First-principles data

[PBEsol+D3] BiSbSeTe2, sheet (remark: doubtful): ionization energy = 4.99 eV
[PBE] tungsten diselenide (WSe2), sheet, 180°-twisted bilayer with Se in the hollow position: ionization energy = 5.01 eV